t-NbLaO4, point defect Nb_i, in the growth that favours it most | r2SCAN with HSE06 band edges (remark: further charges may be stable) | formation energy at the VBM for charge state +5 -13.33 eV | formation energy at the VBM for charge state +4 -10.67 eV | formation energy at the VBM for charge state +3 -8.04 eV | formation energy at the VBM for charge state +2 -4.64 eV | formation energy at the VBM for charge state +1 -1.01 eV | formation energy at the VBM for charge state 0 3.43 eV
PtNiCr (space group Imm2) | DFT (r2SCAN) | Cr-site field-gradient asymmetry parameter 0.29
AuF4 (space group Fdd2) | DFT (r2SCAN) | electric field gradient Vzz at Au 3.43 ×10²¹ V/m² | Au-site field-gradient asymmetry parameter 0.71 | magnitude of the Au quadrupole coupling constant 45.3 MHz | maximum gold nuclear quadrupole resonance (NQR) frequency 24.5 MHz
tetragonal YC2 (space group I4/mmm), at 300 K | DFT (r2SCAN) | ω at 50% κph accumulation 105 cm^-1 | ω at 90% κph accumulation 156 cm^-1
Ba5P3 (space group P63/mcm) | r2SCAN+rVV10 | hole effective mass in the ab plane 1.7 m_0 | effective mass of holes in the c direction 14 m_0
Ba2CoSbO6 (space group C2/m) | r2SCAN+U | minimum cobalt–oxygen bond distance d_min 1.90 Å | minimum antimony–oxygen bond distance d_min 1.95 Å | minimum barium–oxygen bond distance d_min 2.84 Å
I-4 Cu2ZnGeTe4(001) on F-43m AlP(100) | r2SCAN+rVV10 | interface dipole 0.00 eV
CeAg2RbCl8 (space group P-1) | r2SCAN+rVV10 shifted to the HSE06 gap | refractive index n (λ → ∞) 3.74
In4Mg (space group C2) | DFT (r2SCAN) | energy above the convex hull 47 meV atom⁻¹
AlAuPd5 (space group P4/mmm), 197Au Mössbauer spectrum | DFT (r2SCAN) | QS(Au) 0.20 mm/s | electric field gradient Vzz at Au 1.93 ×10²¹ V/m² | Au-site field-gradient asymmetry parameter 0.00
Zn8Ir4Sc (space group I4/mmm) | DFT (r2SCAN) | magnitude of the Ir quadrupole coupling constant 542 MHz | maximum iridium nuclear quadrupole resonance (NQR) frequency 271 MHz
IrSrCl6 (space group C2/c), 193Ir Mössbauer spectrum | r2SCAN+rVV10 | QS(Ir) -2.73 mm/s | electric field gradient Vzz at Ir -17.6 ×10²¹ V/m² | Ir-site field-gradient asymmetry parameter 0.18
Co(0001) on LiAlO2(100) (γ-LiAlO2 structure) | r2SCAN+rVV10 | interfacial distance 1.99 Å
Sr5P2 (space group C2/c) | r2SCAN+rVV10 | m(P) -0.01 μ_B
AuPtW (space group P4/nmm), 197Au Mössbauer spectrum | DFT (r2SCAN) | QS(Au) 0.72 mm/s | electric field gradient Vzz at Au 6.81 ×10²¹ V/m² | Au-site field-gradient asymmetry parameter 0.00
Au2Pt4La3 (space group C2/m), 197Au Mössbauer spectrum | DFT (r2SCAN) | QS(Au) 2.72 mm/s | electric field gradient Vzz at Au 23.6 ×10²¹ V/m² | Au-site field-gradient asymmetry parameter 0.73
Ge8Se7S (space group P-1), Gd on Ge's site, site 2i at 0.33 0.73 0.63 | r2SCAN+rVV10 with HSE06 band edges (remark: further charges may be stable; 4f levels left out) | (0/+1) thermodynamic transition level above the valence band edge 1.40 eV
Pn-3m Cu2O(110) grown on Pnma SnS(100) | r2SCAN+rVV10 with HSE06 band edges (remark: this method missed its lab check) | valence band step from SnS to Cu2O -0.11 eV
Al4Sc2Ba6O15 (space group P2/c), point defect La_Ba, site 4g at 0.5 0.25 0.58, in the growth that favours it most | r2SCAN with HSE06 band edges | formation energy at the VBM for charge state +1 -3.80 eV | formation energy at the VBM for charge state 0 0.96 eV | formation energy at the VBM for charge state -1 6.19 eV
C10H7N3O (space group P-1) | r2SCAN+rVV10 shifted to the HSE06 gap | Vd 9.7
NiP2O7 (space group P21) | r2SCAN+U | one-dimensional r.m.s. amplitude of vibration of nickel atoms at 298 K 0.059 Å | one-dimensional r.m.s. amplitude of vibration of phosphorus atoms at 298 K 0.064 Å | one-dimensional r.m.s. amplitude of vibration of oxygen atoms at 298 K 0.089 Å
Cu2Sb (space group P4/nmm) | rev-vdW-DF2 | ΔEf 0.0 eV/atom; vs experiment: formation enthalpy -11.7 kJ/mol (298 K)
Sc2RuIrGa4 (space group Amm2) | DFT (r2SCAN) | Ru-site field-gradient asymmetry parameter 0.37 | electric field gradient Vzz at Ir 18.5 ×10²¹ V/m² | Ir-site field-gradient asymmetry parameter 0.33
La6N4Te (space group Cmcm) | DFT (r2SCAN) | computed bandgap energy 0.0 eV
Fe2Sc2Ge2C (space group C2/m) | r2SCAN + SOC | Fe orbital moment for magnetization along [201] 0.057 μ_B | m_orb(Fe) for M ∥ b 0.035 μ_B
ordered Sn0.25Ge0.75O2 (space group Immm), point defect Ge_i, in the growth that favours it most | r2SCAN with HSE06 band edges (remark: further charges may be stable) | defect formation enthalpy with the Fermi energy at midgap -0.06 eV
Zr4PtAl (space group I422) | DFT (r2SCAN) | electric field gradient Vzz at Pt -4.38 ×10²¹ V/m² | Pt-site field-gradient asymmetry parameter 0.00
Rh6FeTi (space group P4/mmm) | r2SCAN + SOC | magnetic anisotropy constant K 0.060 MJ/m³ | MCA energy 0.041 meV per magnetic atom
SrScAu (space group P4/nmm), 197Au Mössbauer spectrum | DFT (r2SCAN) | QS(Au) -1.37 mm/s | electric field gradient Vzz at Au -12.9 ×10²¹ V/m² | Au-site field-gradient asymmetry parameter 0.00
NiMgRb2H6 (space group P-3m1) | DFT (r2SCAN) | energy above the convex hull 39 meV atom⁻¹
P41212 MgAs4(100) grown on R3c BiAlO3(11-20) | r2SCAN+rVV10 with HSE06 band edges | valence band step from BiAlO3 to MgAs4 2.19 eV | conduction band step from BiAlO3 to MgAs4 0.03 eV
BiTeI/BiTeCl van der Waals heterostructure | HSE06 with a spin-orbit shift | computed band gap of BiTeCl 1.337 eV | computed band gap of BiTeI 0.974 eV